{"formula": "CuW3 intermetallic", "sg": "Fm-3m, cubic", "xc": "RPBE", "DOS at EF [states/eV per atom]": 1.175}
{"formula": "GePb2Si", "sg": "R3m, rhombohedral", "xc": "PBE", "remark": "without LO-TO splitting", "highest-frequency Γ mode without LO–TO splitting [cm^-1]": 275}
{"formula": "La2AgCuSi2", "sg": "P-6m2", "case": "+1.6% uniaxial strain along [0001]", "xc": "PBE+D3", "volume per atom [A^3/atom]": 22.4}
{"formula": "Ru4CoNiAl6 intermetallic", "sg": "Cmmm, orthorhombic", "xc": "r2SCAN", "remark": "doubtful", "density of states within about 0.4 eV of the Fermi energy [states/eV per atom]": 0.420, "DOS spin polarization near EF [%]": -19.43}
{"formula": "γ-CuTi", "sg": "P4/nmm, tetragonal", "xc": "r2SCAN", "density of states within about 0.2 eV of the Fermi energy [states/eV per atom]": 0.572, "mean Fermi velocity ⟨vF⟩ [10⁵ m/s]": 3.804}
{"formula": "Ga4S3Se", "sg": "P3m1, trigonal", "case": "uniaxial strain ∥ [1-100]: -2.4%", "xc": "PBE+D3(BJ)", "volume per atom [A^3/atom]": 22.2}
{"formula": "hafnium titanium sulfide HfTiS4", "sg": "P-4m2, tetragonal", "xc": "PET-MAD-S 1.6 (machine-learned potential)", "volume per atom [A^3/atom]": 19.8}
{"formula": "Ge3Si7Sn4", "sg": "R3m, rhombohedral", "case": "P = 1.5 GPa", "xc": "r2SCAN", "length of lattice vector a [angstrom]": 4.057, "lattice constant c [angstrom]": 70.69, "volumetric mass density [g/cc]": 4.397, "average nearest-neighbor distance ⟨dNN⟩ [angstrom]": 2.455}
{"formula": "ScGe2SbTe5", "sg": "P3m1", "xc": "rev-vdW-DF2", "length of lattice vector a [angstrom]": 4.215, "lattice constant c [angstrom]": 17.04, "volumetric mass density [g/cc]": 6.016, "average nearest-neighbor distance ⟨dNN⟩ [angstrom]": 2.929, "minimum first-shell coordination distance d_min of Sc [angstrom]": 2.889, "distance from scandium to the furthest atom in its first coordination sphere [angstrom]": 3.012}
{"formula": "Sn2AsBr", "sg": "Amm2", "case": "at 2 GPa", "xc": "LDA", "mean Fermi velocity ⟨vF⟩ [10⁵ m/s]": 5.047}
{"formula": "GeSb2Te4", "sg": "R3m", "xc": "r2SCAN", "calculated bandgap energy [eV]": 0.27}
{"formula": "GeMoSi3W", "sg": "Cm, monoclinic", "xc": "PBE", "E_form [eV per atom]": -0.29}